DFT results

crystal & system & functional & remark & zinc-67 quadrupolar coupling C_Q [MHz] & η_Q \\
\hline
melt-quenched amorphous InGaZnO4 (quench rate 270 K/ps) & Zn atom (bonded to 4 O at 1.96 to 2.01 Å), pristine, quenched model 6 & r2SCAN meta-GGA & such values missed their lab check; a learned potential made the glass & 24.5 & 0.60 \\